GGA-PBEsol gives the band of the bend of OH bonded to Si (mixed with the Si-O stretch of OH bonded to Si; the lower in wavenumber of 2 such; one mode per cell) at the reacting site before the step Hf-O-H* + AlMe3 → Hf-O-AlMe2* + CH4 (earlier: HfCl4 binds at O-H and loses Cl as HCl, then H2O replaces the grafted group's Cl with OH, releasing HCl (three times)) on α-cristobalite SiO2(101) with 4.9 single silanols per nm² (1.6 nm² cell) (remark: not checked against measurements; rough, from few k-points) a per-cell infrared absorption intensity summed over x and y in the surface plane of 84 km/mol. GGA-PBEsol predicts that the band of the rock of CH3 bonded to C (mixed with the bend of CH bonded to two C and Hf; the higher in wavenumber of 2 such; 2 modes per cell) at the reacting site after the step Si-H* + Hf(MeCp)2Me(OMe) → Si-Hf(MeCp)2(OMe)* + CH4 on H/Si(100)-(2×1) at 1 ML coverage (one H on each dimerized Si) (1.2 nm² per periodic cell) (remark: not checked against measurements; the product may have lower forms; rough, from few k-points) has a per-cell infrared absorption intensity summed over x and y in the surface plane of 11 km/mol. rev-vdW-DF2 predicts that the band of the N-H stretch of weakly hydrogen-bonded NH bonded to Ru and Si (one mode per cell) at the reacting site after the step N-H* + Ru(EtCp)(dmpd) → N-Ru(EtCp)* + Hdmpd (dmpd = 2,4-dimethylpentadienyl) on β-Si3N4(0001) with 6.0 NH2 and 6.0 NH per nm² (1.5 nm² cell) (remark: not checked against measurements; the product may have lower forms) has an absolute IR intensity A per cell (E-field perpendicular to the surface) of 3.3 km/mol.